First-principles data

Within PBE0-D3(BJ) on r²SCAN+rVV10 geometries, the reaction Si-N + H2O → Si-OH + H-N of one molecule with one Si-N bond in amorphous-phase Si$_4$O$_5$N$_2$ (at one 1.76 Å bond picked as typical, with the attacked Si bonded to 3 O and 1 N, and the leaving N to 3 Si at angles of 111° and 119° to the bond) (remark: the same calculation in r2SCAN+rVV10 missed its lab check on reaction energies; a learned potential made the glass) is found to have a Δ$_r$E relative to the infinitely separated molecule and glass, negative if exoergic of 0.46 eV.